Computed values

SrV2O5 in Pmmn by harmonic phonons (r2SCAN+U, with PBEsol+U's Born charges) → r2SCAN+U rms vibrational amplitude of O per Cartesian direction at 298 K 0.092 Å, r2SCAN+U mean vibrational frequency of the oxygen sublattice 437 1/cm